formula, space group, system, method, remark, result
Mg3Sn2Se2Te3, I4mm, at 2 GPa, DFT-PBE, -, volume 26.3 Å³ per atom
AuLi₅Cl₆, "R3, rhombohedral", -, DFT-PBE, doubtful, hole effective mass (harmonic mean over directions) 2.471 m_e
HfTiSiGe, Pmm2, at 8 GPa, DFT-PBE, -, cell parameter a 3.747 Å; length of lattice vector b 7.494 Å; c lattice constant 4.532 Å; volumetric mass density 8.537 g/cm^3; average nearest-neighbor distance 2.616 Å; shortest Hf nearest-neighbour distance 2.717 Å
Sc2GaAl, Cmmm, -, DFT-PBE, -, volume 19.2 Å³ per atom